bare Cu(111), reaction Ru(PhEt)(Et-chd) → Ru(PhEt)* + Et-chd* (Ru(PhEt)(Et-chd) = (1-ethyl-1,4-cyclohexadiene)(ethylbenzene)ruthenium) at a full inhibitor layer of acetylacetone (enol) (bound by Hacac → C5H7O2* + ½ H2; 2.7 per nm²), less one molecule per cell,, 1.48 nm² cell, gas at 10 Pa by transition-state theory on rev-vdW-DF2//r²SCAN+rVV10 (remark: not checked against measurements; from a constrained structure, not a true saddle; the inhibitors move aside, over an unknown barrier; the top may be a constrained point on the way into the layer; with estimated vibrations) -> log10 of the rate constant from the adsorbed state in s⁻¹ at 250 °C 2.9